RPBE against the same mixture predicts that spinel MgRh$_2$O$_4$ (compare: mixture) has an energy in RPBE above the mixture of its competing phases of -37 meV per atom.
RPBE against the same mixture gives CaBeO2 in P3121 (compare: mixture) an energy in RPBE above the mixture of its competing phases of 27 meV per atom.
RPBE against the same mixture predicts that ScCu2GeSi in P4/nmm (compare: mixture) has an energy in RPBE above the mixture of its competing phases of 34 meV per atom.
RPBE against the same mixture predicts that FeTiTe in F$\bar{4}$3m, cubic (compare: mixture) has an energy in RPBE above the mixture of its competing phases of 37 meV per atom.
RPBE against the same mixture predicts that Er$_3$Pt$_2$ in P$\bar{3}$m1, trigonal (compare: mixture) has an energy in RPBE above the mixture of its competing phases of 29 meV per atom.
RPBE against the same mixture predicts that LiTh4Sb2Te3 in R-3m (compare: mixture) has an energy in RPBE above the mixture of its competing phases of 11 meV per atom.
RPBE against the same mixture predicts that MgO2 in Pa-3 (compare: mixture) has an energy in RPBE above the mixture of its competing phases of 171 meV per atom.
RPBE against the same mixture predicts that anosovite-type Ta$_3$N$_5$ (compare: mixture) has an energy in RPBE above the mixture of its competing phases of -118 meV per atom.
RPBE against the same mixture predicts that AgCdInS3 in P1 (compare: mixture) has an energy in RPBE above the mixture of its competing phases of 12 meV per atom.
RPBE against the same mixture gives WAl$_{12}$ in Im$\bar{3}$, cubic (compare: mixture) an energy in RPBE above the mixture of its competing phases of -3 meV per atom.
RPBE against the same mixture predicts that ThRu3Si2 in P6/mmm (compare: mixture) has an energy in RPBE above the mixture of its competing phases of 44 meV per atom.
RPBE against the same mixture gives Pt$_2$In$_3$ in P$\bar{3}$m1, trigonal (compare: mixture) an energy in RPBE above the mixture of its competing phases of 24 meV per atom.
RPBE against the same mixture predicts that ordered W$_{0.25}$Mo$_{1.75}$N$_3$ in Cm, monoclinic (compare: mixture) has an energy in RPBE above the mixture of its competing phases of 67 meV per atom.
RPBE against the same mixture gives Ba4Al2Hf2O11 in P63/mmc (compare: mixture) an energy in RPBE above the mixture of its competing phases of 67 meV per atom.
RPBE against the same mixture gives Ca$_2$Pd$_8$As in P4/mmm, tetragonal (compare: mixture) an energy in RPBE above the mixture of its competing phases of 40 meV per atom.
RPBE against the same mixture gives YPd$_2$Sb in Fm$\bar{3}$m, cubic (compare: mixture) an energy in RPBE above the mixture of its competing phases of 81 meV per atom.